DFT results

a-SiO2 with a surface OH coverage of 4.1 per nm², MoF6 adsorbed on a full inhibitor layer of trimethoxy(propyl)silane (bound by Si(nPr)(OMe)3 + H* → SiC5H13O2* + CH4O; 2.8 per nm²), less one molecule per cell,, 10 Pa gas pressure, 1.45 nm² cell / transition-state theory on r²SCAN+rVV10 (remark: not checked against measurements; one patch of a glass that a learned potential made; the slab has a lower form; with estimated vibrations) / log10 θ_eq of the intact molecule at 400 °C, neglecting reactions -8.0
elementary step CHCHCHC* + * → CCHCHC* + H* on Ru(10-11) / rev-vdW-DF2 (remark: not checked against measurements) / reaction energy relative to isolated adsorbed species, without coadsorbate interactions -0.44 eV
ferroelectric orthorhombic HfO2, oxygen vacancy paired with a carbon-on-oxygen substitution (V_{O}–C_{O}), charge -1, spin 1/2, on the O site with 3 Hf at a mean 2.10 Å and the O site with 4 Hf at a mean 2.18 Å, about C1 symmetry, nucleus: O with 3 Hf at 2.06 to 2.16 Å, 2.09 Å from the atom with the most spin / PBEsol on HSE06 geometries (remark: this charge is never the stable one; the electron may be partly the host's own) / ¹⁷O Fermi contact term -8.97 MHz / ¹⁷O anisotropic HFCC A_aniso (A∥ = A_iso + 2A_aniso) -2.48 MHz / quadrupolar coupling constant χ of oxygen-17 1.03 MHz / N↑ − N↓ in the atom's Voronoi cell 0.040 electrons
the gas-phase reaction Ru(dmbd)(CO)2 + Si(NH2)(OSiH3)3 → RuH(NHSi(OSiH3)3)(dmbd)(CO)2, second reactant: a molecular model of an amino group on oxide; surface modeled: silicon oxynitride; dmbd: 2,3-dimethylbutadiene / PW6B95-D3(BJ)//ωB97X-D3(BJ) (remark: not checked against measurements) / ΔH‡(298 K) relative to separated reactants on the singlet surface 59.9 kJ mol⁻¹